Simulation summary

KPtPaS3 (space group Cmcm); r2SCAN shifted to the HSE06 gap; calculated energy difference ΔE (absorption onset minus band gap) 0.20 eV; optical absorption edge at 10 μm⁻¹ (direct transitions only) 2.11 eV; ideal PCE at 0.5 μm absorber thickness (direct transitions only) 25.7 %
NaAg2CrBr6 (space group R3, No. 146); r2SCAN+U+rVV10 shifted to the HSE06 gap; calculated energy difference ΔE (absorption onset minus band gap) 0.02 eV; optical absorption edge at 10 μm⁻¹ (direct transitions only) 2.55 eV; α_direct at λ = 589 nm 0.00 per μm; ideal PCE at 0.5 μm absorber thickness (direct transitions only) 15.7 %
MgV2O4 (space group P1, No. 1); r2SCAN+U shifted to the HSE06 gap; calculated energy difference ΔE (absorption onset minus band gap) 0.50 eV; optical absorption edge at 10 μm⁻¹ (direct transitions only) 3.05 eV; α_direct at λ = 589 nm 0.00 per μm; ideal PCE at 0.5 μm absorber thickness (direct transitions only) 7.3 %
ordered Rb2Te0.5S0.5 (space group P4/mmm, No. 123); r2SCAN+rVV10 shifted to the HSE06 gap; calculated energy difference ΔE (absorption onset minus band gap) 0.35 eV; optical absorption edge at 10 μm⁻¹ (direct transitions only) 3.63 eV; α_direct at λ = 589 nm 0.00 per μm; ideal PCE at 0.5 μm absorber thickness (direct transitions only) 4.3 %
CuFeI2Br2 (space group P1, No. 1); r2SCAN+U+rVV10 shifted to the HSE06 gap; calculated energy difference ΔE (absorption onset minus band gap) 0.10 eV; optical absorption edge at 10 μm⁻¹ (direct transitions only) 2.07 eV; α_direct at λ = 589 nm 14 per μm; ideal PCE at 0.5 μm absorber thickness (direct transitions only) 22.3 %
ZrGeSe3S (space group Cmc21); r2SCAN+rVV10 shifted to the HSE06 gap; calculated energy difference ΔE (absorption onset minus band gap) 0.40 eV; optical absorption edge at 10 μm⁻¹ (direct transitions only) 2.20 eV; α_direct at λ = 589 nm 9.1 per μm; ideal PCE at 0.5 μm absorber thickness (direct transitions only) 21.4 %
FrRb2Ga9 (space group I-4m2, No. 119); r2SCAN shifted to the HSE06 gap; calculated energy difference ΔE (absorption onset minus band gap) 0.27 eV; optical absorption edge at 10 μm⁻¹ (direct transitions only) 0.87 eV; α_direct at λ = 589 nm 60 per μm; ideal PCE at 0.5 μm absorber thickness (direct transitions only) 11.5 %
Zr2OS3 (space group C2/m); r2SCAN shifted to the HSE06 gap; calculated energy difference ΔE (absorption onset minus band gap) 0.24 eV; optical absorption edge at 10 μm⁻¹ (direct transitions only) 2.58 eV; α_direct at λ = 589 nm 0.00 per μm; ideal PCE at 0.5 μm absorber thickness (direct transitions only) 16.4 %